Within transition-state theory on rev-vdW-DF2//r²SCAN+rVV10, the etch step (*NH)2(*O)SiF + HCl(g) → (*NH)2SiClF + *OH (HCl breaking the Si-O back bond; NH in place of two of the site's O neighbours) on α-cristobalite SiO2(101) with 4.9 single silanols per nm² (1.63 nm² cell) (remark: r2SCAN+rVV10 missed its lab check on barriers) is found to have a log₁₀ of the barrier-crossing rate (s⁻¹ per free site) from the gas phase at 25 °C and 1 Torr of -24.1, a log₁₀ of the barrier-crossing rate (s⁻¹ per free site) from the gas phase at 250 °C and 1 Torr of -12.8, a log₁₀ of the barrier-crossing rate (s⁻¹ per free site) from the gas phase at 600 °C and 1 Torr of -6.8, a log10 of the rate constant in s⁻¹ for reaction from the adsorbed state at 25 °C of -21.7, a log10 of the rate constant in s⁻¹ for reaction from the adsorbed state at 250 °C of -7.3 and a log10 of the rate constant in s⁻¹ for reaction from the adsorbed state at 600 °C of 0.4.
The etch step (*O)(*Si)(*SiF)SiF + HF(g) → (*Si)(*SiF)SiF2···*OH (HF adding across the Si-O back bond; O inserted in one of its back bonds) on (2×1)-reconstructed Si(100) surface with each dimer atom capped by a single F (1.18 nm² cell) was studied in transition-state theory on rev-vdW-DF2//r²SCAN+rVV10 (remark: r2SCAN+rVV10 missed its lab check on barriers), where its log₁₀ of the barrier-crossing rate (s⁻¹ per free site) from the gas phase at 25 °C and 1 Torr equals -8.4, its log₁₀ of the barrier-crossing rate (s⁻¹ per free site) from the gas phase at 250 °C and 1 Torr equals -3.6, its log₁₀ of the barrier-crossing rate (s⁻¹ per free site) from the gas phase at 600 °C and 1 Torr equals -1.1, its log10 of the rate constant in s⁻¹ for reaction from the adsorbed state at 25 °C equals -4.6, its log10 of the rate constant in s⁻¹ for reaction from the adsorbed state at 250 °C equals 2.4 and its log10 of the rate constant in s⁻¹ for reaction from the adsorbed state at 600 °C equals 6.1.